{"formula": "Mo4Cr", "sg": "I4/m, no. 87", "xc": "SevenNet-l3i5 (machine-learned potential)", "formation energy [eV per atom]": 0.0}
{"formula": "LaSeO3F", "sg": "P-1, no. 2", "xc": "r2SCAN+D4", "mean electronic relative permittivity": 2.782, "long-wavelength refractive index (mean over directions)": 1.668}
{"formula": "CsOsF6", "sg": "R-3, no. 148", "xc": "vdW-DF-cx", "magnetic moment [μB per atom]": 0.4}
{"formula": "B-type Sc2O3", "sg": "C2/m", "case": "-1.5% uniaxial strain along [001]", "xc": "HSE06", "theoretical band gap [eV]": 5.3, "experiment": "unstrained Sc2O3 (Ia-3): band gap = 5.7 eV"}
{"formula": "As2Se5", "sg": "Fdd2", "xc": "optB88-vdW", "hole mass (harmonic mean over directions) [m_e]": 1.902}
{"formula": "Mg2Al3In3", "sg": "C222, no. 21", "xc": "HSE12", "bulk modulus [GPa]": 52}
{"formula": "Ca2AuO2Br", "sg": "R-3m, no. 166", "xc": "DD-RSH-CAM", "theoretical band gap [eV]": 5.0}
{"formula": "TaNb5", "sg": "Cmmm, no. 65", "xc": "HSE06", "bulk modulus [GPa]": 186}